DFT results

Formula  Symmetry  System  Method  Remark  Result
NbSi2 (niobium disilicide)  P6_222, #180  Ru substituting for Si, element-rich limits at μi = μi(pure element) or where a vacancy formation energy reaches zero, other compounds neglected  RPBE on r2SCAN geometries  not checked against measurements  Ru impurity formation energy in the Nb-rich limit, referenced to bulk Ru 0.96 eV; Ru impurity formation energy in the Si-rich limit, referenced to bulk Ru 1.75 eV
reaction ZrCp2Cl2* → ZrCp2Cl* + Cl* on Al-terminated D023-ZrAl3(110)  -  -  optB88-vdW//rev-vdW-DF2  this method puts whole depositions too far uphill  energy change of the surface reaction, each species adsorbed on its own -0.50 eV
Si(100)-(2×1), with one H on each dimer atom  -  reaction Si-H* + SiH2Me2 → Si-SiHMe2* + H2 (ligand exchange on a hydrogen-ended surface), 1.18 nm² cell  r2SCAN+rVV10  not checked against measurements  adsorption energy E_ads of the reactant (negative = exothermic) -0.27 eV; reaction energy after byproduct desorption, relative to the separated reactants -0.25 eV; ΔE_rxn from separated reactants to products still adsorbed on the surface -0.26 eV; energy required to desorb the gaseous product 0.02 eV
reaction SiHCl3* → SiHCl2* + Cl* on Ni/Si-terminated NiSi(111) precovered with 1.9 (Cp) per nm²  -  A = 1.54 nm²  optB88-vdW//rev-vdW-DF2  the same calculation in rev-vdW-DF2 missed its lab check on clean surfaces' barriers; the surface itself rearranges; the layer rearranges into a higher form than its reference, and a lower one may exist; a lower path, on which other bonds change too, may exist; the clean surface was searched harder than the layer; the saddle is mainly another motion than the bond's breaking; the clean surface's cell may differ in width  change in transition-state energy from the clean surface, with both energies relative to the gas 0.17 eV
bimolecular gas-phase abstraction step SiCl3 + RhF6 → SiCl3F + RhF5  -  -  PW6B95-D3(BJ)//ωB97X-D3(BJ)  the same calculation in ωB97M-V missed its lab check on transition metals' reaction enthalpies  H(products) − H(reactants) at 298 K -460.2 kJ mol⁻¹
ordered Hf0.5Zr0.5O2  Pc, #7  Ag substituting for Hf, net magnetization 1 μB (q = -2), 0 μB (q = -3)  HSE06  such barriers missed their lab check, and real ones can be far lower  classical activation energy for electron capture at charge -2, from the CC diagram 0.73 eV; Marcus barrier for electron capture in charge state -2 0.74 eV
polar orthorhombic hafnium dioxide  Pca2_1, #29  pair made of F substituting for O and Sr substituting for Hf, charge 0, spin 1/2, on the O site with 3 Hf at a mean 2.10 Å, about C1 symmetry, nucleus: O with 3 Hf at 2.03 to 2.14 Å, 4.54 Å from the atom with the most spin  HSE06  this charge is never the stable one; the electron may be partly the host's own  ¹⁷O principal hyperfine coupling constant (smallest in magnitude) 0.15 MHz; ¹⁷O HFC principal value Aii (second largest in magnitude) 0.24 MHz; principal component of A(¹⁷O) with the largest absolute value -7.54 MHz; core-polarisation term of the isotropic ¹⁷O HFCC 2.06 MHz
zircon (ZrSiO4)  -  pair made of F substituting for O and N substituting for O, charge -1, spin 1/2, about Cs symmetry, nucleus: O with 1 Si at 1.61 Å and 2 Zr at 2.19 to 2.21 Å, 2.21 Å from the atom with the most spin, mean of 2 alike  HSE06  this charge is never the stable one  Fermi contact hyperfine coupling a_iso of ¹⁷O 6.01 MHz; anisotropic ¹⁷O hyperfine coupling constant b (A∥ = a + 2b) -1.88 MHz; N↑ − N↓ in the atom's Voronoi cell 0.041 electrons; PAW-sphere s spin population of the atom -0.001 electrons; p-orbital spin population in the atom's PAW sphere 0.002 electrons